First-principles data

TiV4Si3 [I4/mcm] (+1.5% biaxial strain in the (001) plane) was studied in PBE, where its energy relative to the unstrained cell equals 7.144 meV/atom and its mean in-plane stress, positive in tension equals 5.765 GPa.
ZrVSiGe [Pmm2] was studied in LDA, where its density of states within about 0.2 eV of the Fermi level equals 0.553 states/eV per atom.
Ru2Hg2O7 [Fd-3m] was studied in MACE-MPA-0 (machine-learned potential), where its energy of formation equals -0.86 eV/atom.
FeCo₆Pt [P4/mmm, tetragonal] was studied in PBE (remark: doubtful: it includes the strain energy of another functional's geometry), where its energy of formation equals 0.00 eV/atom.
V3GaO6 [R3] was studied in PBE, where its largest spin moment on one atom equals 1.068 μB.
Within PBE, a two-dimensional (2D) nanosheet of BaBi₂Te₄ is found to have an electron affinity of 4.59 eV.
Within PBE, Pb₆CdZnSe₈ [P2/m, monoclinic] (biaxially strained by +3% in the (001) plane, cell otherwise fixed) is found to have a mean distance to the nearest neighbour of 2.860 Å, a shortest distance from Zn to its first shell of neighbours of 2.462 Å and a longest distance from Zn to its first shell of neighbours of 2.462 Å.
Within revPBE, CdZnS2 [P3m1] is found to have a volume of 24.0 Å³/atom.
PdNiB₂ [Pmn2₁, orthorhombic] was studied in PBE, where its density of states within about 0.2 eV of the Fermi level equals 0.381 states/eV per atom.
A two-dimensional (2D) nanosheet of BiSbSe₃ (uniaxial ε = +2% along the shortest lattice translation) was studied in HSE06@PBE, where its calculated smallest direct gap equals 1.455 eV.
ZrSiC₂ [P6₃mc, hexagonal] was studied in PET-OMat-S (machine-learned potential), where its lowest optical phonon at the zone centre (negative if imaginary) equals 52.89 cm⁻¹.
HfNbC₂ [P4/mmm, tetragonal] was studied in r2SCAN, where its density of states within about 0.2 eV of the Fermi level equals 0.285 states/eV per atom and its mean Fermi velocity equals 7.454 10⁵ m/s.